DFT results

PBE run on Ta₂Co₂La₃O₁₂ (P1) finished: maximum local moment m_max = 2.63 μB, J_s = 0.00 T, modulus of the electron spin polarization P(E_F) = 0.0 %, min(E_non-FM) − E_FM = -16 meV per magnetic atom
r2SCAN+U run on FeBaBO₄ (P6₃) finished: maximum local moment m_max = 3.74 μB, J_s = 0.00 T, min(E_non-FM) − E_FM = -13 meV per magnetic atom
PBE run on Mn₂Gd₅O₁₂ (C2/m) finished: maximum local moment m_max = 6.80 μB, J_s = 1.20 T, modulus of the electron spin polarization P(E_F) = 100 %
r²SCAN run on Pb₈MnO (Pmmn) finished: maximum local moment m_max = 3.49 μB, J_s = 0.00 T, modulus of the electron spin polarization P(E_F) = 0.0 %, min(E_non-FM) − E_FM = -435 meV per magnetic atom
r²SCAN run on Ni₄Cu₃LaO₁₂ (Im3̄) finished: maximum local moment m_max = 0.93 μB, J_s = 0.25 T, modulus of the electron spin polarization P(E_F) = 100 %
r²SCAN run on AlIrCe (Pnma) finished: maximum local moment m_max = 0.56 μB, J_s = 0.07 T, modulus of the electron spin polarization P(E_F) = 57 %
r²SCAN run on Co₃GdB (Pm3̄m) finished: maximum local moment m_max = 7.13 μB, J_s = 1.10 T, modulus of the electron spin polarization P(E_F) = 46 %, min(E_non-FM) − E_FM = -25 meV per magnetic atom
r2SCAN+U run on FeY₂NaO₄ (P3̄m1) finished: maximum local moment m_max = 2.80 μB, J_s = 0.00 T, min(E_non-FM) − E_FM = -23 meV per magnetic atom
r²SCAN run on LiV2S4 (Pnnm) finished: maximum local moment m_max = 0.78 μB, J_s = 0.00 T, modulus of the electron spin polarization P(E_F) = 0.0 %, min(E_non-FM) − E_FM = -25 meV per magnetic atom
r²SCAN run on LiMn6Sn6 (P6/mmm) finished: maximum local moment m_max = 3.65 μB, J_s = 0.00 T, modulus of the electron spin polarization P(E_F) = 0.0 %, min(E_non-FM) − E_FM = -11 meV per magnetic atom
r²SCAN run on Pt₅MoSi (P4/mmm) finished: maximum local moment m_max = 1.17 μB, J_s = 0.18 T, modulus of the electron spin polarization P(E_F) = 46 %, min(E_non-FM) − E_FM = 9 meV per magnetic atom
r²SCAN run on Pd₂Ni (R3̄m) finished: maximum local moment m_max = 1.17 μB, J_s = 0.00 T, modulus of the electron spin polarization P(E_F) = 0.0 %, min(E_non-FM) − E_FM = -13.5 meV per magnetic atom
r2SCAN+U run on MnCoMgF₆ (P4₂nm) finished: maximum local moment m_max = 4.25 μB, J_s = 0.00 T, min(E_non-FM) − E_FM = -9 meV per magnetic atom
r²SCAN run on Rb2AuF4 (I4/mmm) finished: maximum local moment m_max = 0.57 μB, J_s = 0.08 T, modulus of the electron spin polarization P(E_F) = 87 %, min(E_non-FM) − E_FM = 0.0 meV per magnetic atom
r²SCAN run on NiVAs (Pnma) finished: maximum local moment m_max = 1.80 μB, J_s = 0.00 T, modulus of the electron spin polarization P(E_F) = 0.0 %, min(E_non-FM) − E_FM = -70.5 meV per magnetic atom
r²SCAN run on IrEuAs (I4₁md) finished: maximum local moment m_max = 6.69 μB, J_s = 0.00 T, modulus of the electron spin polarization P(E_F) = 0.0 %, min(E_non-FM) − E_FM = -1 meV per magnetic atom
r2SCAN+rVV10 run on GaNi₂CaO₆ (C2/m) (remark: the magnetic order is undecided) finished: maximum local moment m_max = 0.48 μB, J_s = 0.10 T, min(E_non-FM) − E_FM = 1 meV per magnetic atom
r2SCAN+U run on MoSnSr₂O₆ (P2₁/c) (remark: the magnetic order is undecided) finished: maximum local moment m_max = 1.11 μB, J_s = 0.18 T, min(E_non-FM) − E_FM = 0.0 meV per magnetic atom
r2SCAN+rVV10 run on NbS₂ (P6̄m2) finished: maximum local moment m_max = 0.43 μB, J_s = 0.15 T, modulus of the electron spin polarization P(E_F) = 68 %, min(E_non-FM) − E_FM = 3 meV per magnetic atom
r2SCAN+U run on FeBiO₄ (P2₁2₁2) finished: maximum local moment m_max = 3.94 μB, J_s = 0.00 T, min(E_non-FM) − E_FM = -114 meV per magnetic atom
r²SCAN run on LiOsMoO6 (P321) finished: maximum local moment m_max = 0.87 μB, J_s = 0.00 T, min(E_non-FM) − E_FM = -60 meV per magnetic atom
r²SCAN run on RhLa₂NaO₆ (P2₁/c) (remark: the magnetic order is undecided) finished: maximum local moment m_max = 0.93 μB, J_s = 0.18 T, min(E_non-FM) − E_FM = 3 meV per magnetic atom
r2SCAN+U run on V₅OF₈ (Immm) (remark: the magnetic order is undecided) finished: maximum local moment m_max = 2.28 μB, J_s = 0.20 T, min(E_non-FM) − E_FM = -69 meV per magnetic atom
r²SCAN run on Co₂UGe₂ (I4/mmm) finished: maximum local moment m_max = 2.30 μB, J_s = 0.04 T, modulus of the electron spin polarization P(E_F) = 11 %, min(E_non-FM) − E_FM = -69 meV per magnetic atom